DFT results

Sn2CaTe3 [Immm]; r2SCAN+rVV10; linear strain along a (%) per 1% increase in volume: 0.34; per cent change in b-axis length for a unit-cell volume change of 1 per cent: 0.33; relative change in cell parameter c (%) for a relative volume change of 1%: 0.32